{"formula": "CuKCsBrCl6", "sg": "I-4m2, tetragonal", "xc": "MACE-MPA-0 (machine-learned potential)", "remark": "doubtful: the cell and its end members may not have kept one structure", "mixing enthalpy with respect to I4/mmm Cs2CuBrCl6 and I4/mmm K2CuBrCl6 [meV atom⁻¹]": 1.314}